First-principles data

ωB97X-D3(BJ) predicts that the HfI₄ + PH₃ → Hf(PH₂)I₃ + HI TS (protolysis, gas phase) (singlet PES) has a breaking Hf–I bond length of 2.99 Å, a Hf-I Mayer bond order (breaking bond) of 0.48, a breaking H–P bond length of 1.98 Å, a H-P Mayer bond order (breaking bond) of 0.23, an interatomic distance R(Hf-P) of the incipient bond of 2.62 Å and a MBO(Hf···P) for the bond being formed of 0.89.
ωB97X-D3(BJ) gives the gas-phase ligand exchange Hf(N(CH3)2)4 + AlI3 → Hf(N(CH3)2)3I + Al(N(CH3)2)I2 a distance between the newly bonded Hf and I atoms in the first product of 2.74 Å, a Hf-I Mayer BO (bond formed, product 1) of 0.99, a Hirshfeld charge of Hf in the first product of 0.60 e, a r(Al–N) for the bond formed in the second product of 1.76 Å, a MBO of the newly formed Al–N bond in product 2 of 1.26 and an Al Hirshfeld charge (product 2) of 0.43 e.
ωB97X-D3(BJ) predicts that Hf(NH₂)₂I₂ + NH₃ → Hf(NH₂)₃I + HI (gas-phase protonolysis) has a bond length r(Hf–I) (reactant 1, reacting bond) of 2.69 Å, a MBO of the reacting Hf–I bond in reactant 1 of 1.09, a q_Hirshfeld(Hf) in the first reactant of 0.61 e, a second reactant's reacting H–N bond length of 1.01 Å and a MBO(H–N) for the reacting bond in the second reactant of 1.00.